Simulation summary

[rVV10] TaW₇ (space group #115) (remark: doubtful): electronic density of states near the Fermi level (within about 0.2 eV) = 0.474 states/eV per atom
[GGA-PBEsol] NbHfPb₂O₆ (space group #123), +2.25% biaxial strain in the (100) plane (remark: doubtful): electronic density of states near the Fermi level (within about 0.2 eV) = 0.349 states/eV per atom
[GGA-PBEsol] MoHfN₂ (space group #164): electronic density of states near the Fermi level (within about 0.2 eV) = 0.268 states/eV per atom
[GGA-PBE] AgBiO3 (space group R-3), -2.4% biaxial strain in the (0001) plane (remark: doubtful): electronic density of states near the Fermi level (within about 0.2 eV) = 0.202 states/eV per atom